Within RPBE//r2SCAN+rVV10, the reaction N2(g) → N2* (addition to dangling bonds; one N atom bonds to each site) at two neighbouring top atoms (bare Si and bare Si) on 4H-SiC (0001) surface with the remaining sites H-covered (0.98 nm² surface cell) (remark: r2SCAN+rVV10 missed its lab check on barriers; a spin crossing wasn't calculated; its electronic state is in doubt) is found to have an activation barrier, largest rise from a minimum to a saddle of 0.22 eV.
Within r2SCAN+rVV10, the reaction Si-OH + CH3OH → Si-OCH3 + H2O of one molecule with one Si-OH bond in amorphous SiO2 with one OH group to six Si (modelled as Si36O75H6) (at one 1.61 Å bond picked as typical, with the attacked Si bonded to 4 O, and the leaving O to 1 H and 1 Si at an angle of 122° to the bond, with the molecule beside it, before it reacts) (remark: the glass is a bond-switching model) is found to have a Bader charge on Si at the site of attack of 3.26 e, a q_Bader(leaving O) of -1.46 e, a Bader effective charge of the O atom originating from the molecule of -1.19 e and a Bader charge on the transferred H atom of 0.62 e.
The Zn–vacancy complex (Zn_Ga–v_N) in hexagonal gallium(III) nitride (total magnetic moment 0 μB for q = +2 and 1 μB for q = +1) was studied in HSE06 (remark: one charge is never the lowest (negative U); such values missed their lab check), where its free-to-bound emission linewidth at 0 K (electron capture in charge state +2) equals 0.41 eV.
Within HSE06 at r2SCAN's lattice, the Mg–N complex (Mg_Al–N_O) in sapphire (aluminum oxide) (charge +1, C1 symmetry, local vibrational mode: the only one, mainly a stretch of O-N) (remark: its lab check passed, but had no case like this; may lie within the host's longitudinal optical band) is found to have a harmonic vibrational frequency of 985 cm⁻¹.
wz-AlN:Zn,Sn with 25% Zn and 25% Sn as percentages of all cation sites (stress-free, single Al24Zn12Sn12N48 special quasirandom structure, collective polarization reversal through the hexagonal-BN-like intermediate) was studied in r2SCAN+rVV10 (remark: not checked against measurements), where its polarization switching barrier equals 293.7 meV per formula unit, its energy offset of the reversed-polarization state from the starting state, without dopant migration equals -3.6 meV per formula unit and its Ps along c (ΔP/2) equals 126.9 μC/cm2.
Within r2SCAN on HSE06 geometries, the La–H complex (La_Zr–H_i) in ZrSiO4 (zirconium orthosilicate) [I4_1/amd] (charge +2, spin 1, about C1 symmetry, nucleus: O with 1 Si at 1.64 Å and 1 Zr at 2.09 Å, 6.8 Å from the atom with the most spin) (remark: the defect's images may have set the spin's place) is found to have a ¹⁷O CQ of -7.27 MHz and a N↑ − N↓ in the atom's Voronoi cell of 0.472 electrons.
CH3CH(CH3)OH adsorbed on Rh(111) precovered with 1.9 (EtCp) per nm² (1.57 nm² cell) was studied in rev-vdW-DF2 (remark: this method missed its lab check on clean surfaces; the clean surface's cell may differ in width; it binds differently on the clean surface), where its coverage-induced change in adsorption energy from the clean surface (positive if weaker) equals 0.14 eV.
Within ωB97M-V/SMD//B3LYP-D4, the aqueous cleavage of the Si-N bond of Si(NH2)3-NH2 (a cluster model of silicon nitride) by water (1 further explicit water, in pure water, an alternative to the lowest path found, associative path) (remark: this method missed its lab check; ωB97M-V's Si-N barriers are far below those from measured etch rates) is found to have an activation free energy at 25 °C (largest rise from the reactants or any earlier minimum) of 92.0 kJ/mol.
the SiH3SiH2–H bond-breaking step Si2H6* → SiH3SiH2* + H* on Si-terminated t-MoSi2(112) with 1.8 C6H6 nm⁻² preadsorbed (surface cell area 1.65 nm²) was studied in r2SCAN+rVV10//rev-vdW-DF2 (remark: the same calculation in rev-vdW-DF2 missed its lab check on clean surfaces' barriers; DFT didn't follow the whole path; the clean surface's cell may differ in width; it binds differently on the clean surface), where its transition-state destabilisation relative to the clean surface, both energies referenced to the gas (positive = less stable) equals -0.13 eV.
The Na–H complex (Na_Cu–H_i) in cuprite (copper(I) oxide) (charge +1, C1 symmetry, local vibrational mode: the 6th highest of 6, mostly of atoms other than the defect's H, in a phonon gap) was studied in r²SCAN (remark: its lab check passed, but had no case like this; the structure may be metastable in r2SCAN; may lie within the host's longitudinal optical band), where its harmonic vibrational frequency equals 373 cm⁻¹.
An O atom (bonded to 3 In and 1 Ga; 3.01 Å from the defect) at an O vacancy holding one H (charge +1; as H on metal; the missing O was bonded to 4 In; nearest metals In at 2.2 Å, In at 2.3 Å, In at 2.3 Å, In at 2.4 Å and In at 3.6 Å) in amorphous oxide of In and Ga in the atomic ratio 3:1 was studied in HSE06 on r2SCAN geometries (remark: such values missed their lab check; a learned potential made the glass), where its C_Q(¹⁷O) equals -3.01 MHz.
Within r2SCAN with a full core hole, an O atom (neighbours Ga at 1.90 Å (which has 4 O), In at 2.10 Å (5 O), In at 2.21 Å (5 O)) in amorphous oxide of In and Ga in the atomic ratio 2:1 (non-defective cell, melt-quench realization 3, spectrum broadened by 1 eV, photon energies calibrated using the experimental ZnO peak) (remark: not checked against measurements; a learned potential made the glass) is found to have an O K-edge absorption cross section at the 1st of 2 peaks of 0.93 Mb and a maximum cross-section σ_max of O K-edge absorption peak 2 of 2 of 0.82 Mb.